Computed values

crystal & case & functional & remark & BE(Al 2p3/2) relative to E_vac of the surface prior to adsorption (single-line experimental calibration) [eV] \\
\hline
AlN(10-10) (clean surface) & surface Al atom (bonded to 3 N, and to O of the adsorbate; level with the adsorbate-free surface's top heavy atom; Al-N 1.78 to 1.87 Å, Al-adsorbate O 1.97 Å) beside intact adsorbed CoCp(CO)2, adsorbed at a surface density of 1.08 × 10¹⁴ per cm² & r2SCAN ΔSCF on r2SCAN+rVV10 geometries & its lab check passed, but had no case like this; its calibration, in a metal, may not carry over & 78.10 \\